Task: estimate the r²SCAN result for Np2NCl3 (space group C2/m).
Answer: formation enthalpy -2.2 eV/atom

Q: What does r²SCAN give for YScCu2Sn2 (space group P3m1)?
A: The formation enthalpy is -0.6 eV/atom.

Q: What does r²SCAN+rVV10 give for C18H15NO3 (space group P-1)?
A: The formation enthalpy is -0.2 eV/atom.

Q: What does r²SCAN give for AmB2O4Cl (space group P-1)?
A: The formation enthalpy is -2.7 eV/atom.

Q: What does r²SCAN give for MgPd3Sn (space group C2/c)?
A: The formation enthalpy is -0.6 eV/atom.

Task: estimate the r²SCAN result for ordered Au3Ga0.5Al0.5 (space group I4/mmm).
Answer: formation enthalpy -0.1 eV/atom

Task: estimate the r²SCAN result for RbK3As2O5 (space group Cm).
Answer: formation enthalpy -1.7 eV/atom

Q: What does r²SCAN give for BaRuIrGe2 (space group I-4m2)?
A: The formation enthalpy is -0.6 eV/atom.

Q: What does r²SCAN+rVV10 give for C16H14FeN5O3S (space group P-1)?
A: The formation enthalpy is -0.1 eV/atom.

Q: What does r²SCAN+rVV10 give for SrCd2Cl6 (space group P-31m)?
A: The formation enthalpy is -1.9 eV/atom.

Task: estimate the r²SCAN result for FeNi6Pt5 (space group Immm).
Answer: formation enthalpy -0.1 eV/atom

Task: estimate the r²SCAN result for LuZn3As3 (space group P63/mmc).
Answer: formation enthalpy -0.6 eV/atom